crystal; symmetry; case; functional; remark; result
Ti(OMe)4 adsorbed on bare cubic TaN(100), distorted; -; not dissociated, surface concentration 0.65E14 cm-2; vdW-DF2; "the thin slab distorts; the surface is metastable, as it has a lower form"; shortest bond from adsorbate Ti to surface N 2.00 Å
the asymmetric 48.2° grain boundary (5 -7 1)/(-1 -1 1) (Σ15) in L12 Ni3Si; -; -; r2SCAN + Landauer transport; "this method missed its lab check on pure metals' clean boundaries; a form of nearly equal energy has another resistance"; "specific resistance 10.1 fΩ m²; mean electron reflection probability (incident from the (5 -7 1) grain) 76.2 %; mean electron reflection probability (incident from the (-1 -1 1) grain) 76.4 %; Landauer conductance per area 0.07527 ×10¹⁵ S/m²"
polar orthorhombic (Pca21) ZrO2 with S on 3.12% of the anion sites; -; stress-free, Zr32O62S2 cell, single domain, axis 1 the long one and 3 along the polarization as counted from fluorite; r2SCAN+rVV10; not checked against measurements; "elastic constant C44 73 GPa; elastic constant C55 90 GPa; elastic constant C66 123 GPa"
splitting of the SiH-Si bond by HF2⁻ beneath the dimer of a water-solvated nine-atom Si(100) cage with dangling bonds saturated by hydrogen; -; adduct-free direct pathway, 1 M etchant, 3 added explicit waters; ωB97M-V/C-PCM//B3LYP-D4; this method missed its lab check; "Gibbs energy of the reactant complex relative to the separated reactants (25 °C) 36.8 kJ/mol; Gibbs energy of the first transition state relative to the separated reactants (Si-F forms and Si-Si breaks, 25 °C) 115.7 kJ/mol; Gibbs energy of the intermediate relative to the separated reactants (with the bond broken and a new group on the center, 25 °C) 91.6 kJ/mol; Gibbs energy of the second transition state relative to the separated reactants (2 H transfers, 25 °C) 110.9 kJ/mol; Gibbs energy of the product complex relative to the separated reactants (25 °C) -52.8 kJ/mol"
homogeneous gas-phase protolytic reaction between Rh(CH2CHCH2)(CO)2 and N2H4 producing Rh(NH2NH)(CO)2 and CH3CHCH2; -; -; PBE0-D3(BJ)//ωB97X-D3(BJ); the same calculation in ωB97M-V missed its lab check on transition metals' reaction enthalpies; reaction enthalpy at 298 K 21.6 kJ/mol
zinc-blende GeSi; F-43m; Mg on Si's site, ordered model, charge -2, no free-carrier scattering, 1e20 defects/cm³; r2SCAN + T-matrix and Boltzmann transport; "this method missed its lab check on dopants that give free carriers; the change in the bonds probably reaches beyond the atoms calculated; the real, disordered material conducts heat much less well"; "mean phonon-defect scattering rate from the mass change alone (0.5 THz) 2.6e-05 ns⁻¹; mean phonon-defect scattering rate from the mass change alone (1 THz) 0.00044 ns⁻¹; mean phonon-defect scattering rate from the mass change alone (1.5 THz) 0.0025 ns⁻¹; mean phonon-defect scattering rate from the mass change alone (2 THz) 0.010 ns⁻¹; mean phonon-defect scattering rate from the mass change alone (3 THz) 0.12 ns⁻¹; mean phonon-defect scattering rate from the mass change alone (4 THz) 0.15 ns⁻¹"
a-InGaZnO4; -; "O atom (bonded to 1 In, 1 Ga and 1 Zn; to 1 In, 1 Ga and 2 Zn without the defect; 1.64 Å from the defect) at interstitial H (charge +1; as a hydroxyl; nearest metals Zn at 2.3 Å, Zn at 2.4 Å, Zn at 2.5 Å, In at 2.5 Å and In at 2.7 Å)"; r²SCAN; "not checked against measurements; a learned potential made the glass; without the cell's charged background, about 0.2 eV higher per unit of positive charge; with the core hole its sign may differ"; "initial-state O 1s binding-energy shift (relative to its element's mean in the defect-free film) 0.09 eV; initial-state O 1s binding-energy shift (relative to the same atom without the defect) 0.14 eV"
amorphous silicon nitride with excess silicon and 13 at.% incorporated H (SiN:H, simulated as Si52N56H16); -; reaction Si-Si + HF → Si-F + H-Si of one molecule with one Si-Si bond, lowest value found among bonds of this type; rev-vdW-DF2 on r2SCAN+rVV10 geometries; "the same calculation in r2SCAN+rVV10 missed its lab check on reaction energies; the glass is a bond-switching model"; reaction energy (from the free gas and the empty glass, negative if favourable) -1.37 eV
fluorinated (-111) surface of monoclinic HfO2 with 18.3 F atoms per nm²; -; reaction Hf* + 4 F* + PMe3(g) → Hf vacancy + HfF4(PMe3)(g) at a top Hf atom (originally bonded to already come out onto the surface, 6.3 Å from its site, and has 6 F), for a reconstructed variant of the surface, lateral cell area 1.31 nm²; ωB97M-V//r2SCAN+rVV10; "not checked against measurements; the surface has many rebuilt forms, and lower ones may exist; the surface is metastable, as it has a lower form"; overall reaction energy per atom removed 2.02 eV
acetic acid adsorbed on dried amorphous SiO2, with strained, exposed Si and 1.4 free OH per nm²; -; coverage 0.69 per nm², reacted: split into C2H3O2 (on Si) and H (on O), 1 O-H bond opened; RPBE-D3//r2SCAN+rVV10; "the same calculation in r2SCAN+rVV10 missed its lab check; one small patch, and a learned potential made the glass; the surface is metastable, as it has a lower form; other products may be lower"; reactive adsorption energy from the gas (negative if exothermic) -2.05 eV
Cl on Se's site in free-standing monolayer SnSe (puckered); -; -; rev-vdW-DF2; -; most stable charge with Fermi level in mid gap 1 e
nickel monosilicide (NiSi); Pnma; silver diffusion via vacancies, Ni sublattice, paired with V_Ni, lattice parameters b < a < c, rich limits at the elemental references or the onset of spontaneous vacancy formation, other compounds not considered; RPBE on r2SCAN geometries; "the same calculation in r2SCAN missed its lab check; an upper bound; diffusion in real samples may be far faster"; "activation energy of diffusion with equilibrium vacancies (Ni-rich) 4.08 eV; activation energy of diffusion with equilibrium vacancies (Si-rich) 3.15 eV"
RuO4 adsorbed on β-Si3N4(0001) with 6.0 OH and 6.0 NH per nm²; -; coverage 0.67 per nm², intact; RPA@PBEsol//r2SCAN+rVV10; "not checked against measurements; the surface is metastable, as it has a lower form"; adsorption energy (negative if bound) -0.32 eV
Zr_W with an adjacent S vacancy in freestanding single-layer 2H-WS2; -; -; r2SCAN+rVV10 + SOC; "depends on the cell's size; such values missed their lab check"; "transition level above valence band (+1/0) -0.35 eV; transition level below conduction band (+1/0) 2.06 eV; transition level relative to the vacuum level (+1/0) -6.07 eV"
AlN (wurtzite, P6_3mc); -; (0001)-oriented film at -3% biaxial strain, lowest unconstrained polarization-switching path found for 48 formula units; PBEsol; not checked against measurements; switching barrier 108.6 meV per formula unit
bare TiN(100); -; "reaction [C4H10N]* + Ru(tmm)(CO)3 → [C4H10N]Ru(tmm)(CO)2* + CO (Ru(tmm)(CO)3 = tricarbonyl(trimethylenemethane)ruthenium) at a full inhibitor layer of butylamine (bound by BuNH2 → C4H10N* + ½ H2; 5.6 per nm²), less one molecule per cell,, 1.78 nm² cell"; rev-vdW-DF2//r2SCAN+rVV10; not checked against measurements; reaction energy (from the separated reactants to the adsorbed products) 1.59 eV
gaseous SiF3(OMe)⁻; -; doublet, anion of: trifluoro(methoxy)silane; ωB97X-D3(BJ); the ion is at best metastable; "Hirshfeld charge on the Si atom 0.24 e; least positive Hirshfeld charge on one F atom -0.32 e; most positive Hirshfeld charge on one F atom -0.27 e; Hirshfeld charge on the methoxo ligand -0.37 e; Hirshfeld spin population on the Si atom 0.64; lowest Hirshfeld spin population on one F atom 0.02"
reaction Mo(PhMe)2(g) + 6 CH3CH2OH(g) → Mo(s) + 6 CH3CHO(g) + 7 C2H4(g); -; -; r2SCAN+rVV10//rev-vdW-DF2; this method missed its lab check, putting depositions too far uphill; "electronic reaction energy 7.40 eV; reaction free energy with each gas at 1 bar (200 °C) 1.42 eV; reaction free energy with each gas at 1 bar (300 °C) 0.36 eV; reaction free energy with each gas at 1 bar (400 °C) -0.70 eV"
bare Ru(0001); -; "tetrakis(dimethylamido)titanium adsorbed on a full inhibitor layer of acetylacetone (enol) (bound by Hacac → C5H7O2* + ½ H2; 2.5 per nm²), 1.57 nm² cell, gas at 10 Pa"; transition-state theory on optB88-vdW//r2SCAN+rVV10; "not checked against measurements; with estimated vibrations"; log10 of the equilibrium fractional coverage by the intact molecule, ignoring reactions (250 °C) -5.0
aqueous cleavage of the Ti-N bond of Ti(OOH)(OH)2-NHTi(OH)3 (a cluster model of titanium nitride in peroxide) by HO2⁻ (keeping its O-O bond); -; 3 additional explicit water molecules, 1 M etchant, pathway in which the metal first binds the incoming group; ωB97M-V/SMD//B3LYP-D4; "this method missed its lab check; the metal has fewer neighbors than in many solids, so may react far more easily than its film; the metal may hold too few waters; ωB97M-V's barriers on metals are below measured ones; forms with a further bridge, which can be much lower, were left out"; "Gibbs energy barrier at 25 °C (largest rise from the reactants or any minimum reached first) 28.9 kJ/mol; log10 of the Eyring rate per bond in s⁻¹ (25 °C, 1 mol/L of etchant) 7.7"
AbA/CaC/AcA/CaC-stacked 4-layer MoS2; -; stacking listed bottom to top, anions in uppercase; r2SCAN+rVV10; not checked against measurements; "mean electrostatic potential at layer 2's atoms minus layer 1's (from the bottom) 61.9 mV; electron transfer upward from layer 1 to layer 2 -1.79 ×10¹² cm⁻²; mean electrostatic potential at layer 3's atoms minus layer 2's (from the bottom) -0.2 mV; electron transfer upward from layer 2 to layer 3 0.03 ×10¹² cm⁻²; mean electrostatic potential at layer 4's atoms minus layer 3's (from the bottom) -7.3 mV; electron transfer upward from layer 3 to layer 4 0.06 ×10¹² cm⁻²"
polar orthorhombic (Pca21) HfO2 with Ba on 3.12% of the cation sites and compensating vacancies on 1.56% of the O sites; -; Hf31BaO63 SQS supercell, one configuration, matched to the polar phase's (111) plane at +1% biaxial strain, own lowest-energy orientation; LDA; not checked against measurements; calculated band gap (counting any defect levels) 3.93 eV
Se–Sb pair (neutral atoms, isolated); -; vs. E_cm, classical scattering on the repulsive part of V(r), lowest state found; scalar-relativistic CCSD(T); not checked against measurements; "momentum-transfer cross section (at 100 eV) 4.92 Å²; momentum-transfer cross section (at 300 eV) 3.10 Å²"
gas-phase EI fragmentation pathway SOF4 + e⁻ → SOF3 + F⁺ + 2e⁻; -; -; CCSD(T)//ωB97X-D3(BJ); not checked against measurements; thermochemical threshold energy at 0 K 21.10 eV